Computed values

* In3Cd2Li3 in R3m: r2SCAN+rVV10 volumetric mass density 6.07 g/cc, energy relative to competing phases 60 meV/atom, energy of cohesion 2.16 eV atom⁻¹, DOS at EF 0.24 per eV per atom
* Pd7Mn in Fm-3m: r2SCAN+rVV10 volumetric mass density 11.26 g/cc, energy relative to competing phases -2 meV/atom, energy of cohesion 4.51 eV atom⁻¹, DOS at EF 1.00 per eV per atom
* InAg in Pm-3m: DFT (r2SCAN) volumetric mass density 8.93 g/cc, energy relative to competing phases 110 meV/atom, energy of cohesion 2.59 eV atom⁻¹, DOS at EF 0.35 per eV per atom
* Ti4Al2CO in Pmma: DFT (r2SCAN) volumetric mass density 4.27 g/cc, energy relative to competing phases 8 meV/atom, energy of cohesion 5.77 eV atom⁻¹, DOS at EF 0.46 per eV per atom
* Zn2SbI in I-42d: DFT (r2SCAN) volumetric mass density 5.08 g/cc, energy relative to competing phases 20 meV/atom, energy of cohesion 1.97 eV atom⁻¹
* Hf3Cs2Se6 in P21/c, no spin: r2SCAN+rVV10 volumetric mass density 6.58 g/cc, energy of cohesion 5.01 eV atom⁻¹, DOS at EF 0.358 per eV per atom
* Ag2SiS3 in Cc: DFT (r2SCAN) volumetric mass density 4.44 g/cc, energy relative to competing phases 14 meV/atom, energy of cohesion 3.67 eV atom⁻¹; vs measured: Ag2SiS3 (monoclinic, P21/c): density = 4.3988 g/cm³ (calculated from X-ray cell)
* In2ScS4 in Imma: DFT (r2SCAN) volumetric mass density 4.09 g/cc, energy relative to competing phases 83 meV/atom, energy of cohesion 4.13 eV atom⁻¹, DOS at EF 0.40 per eV per atom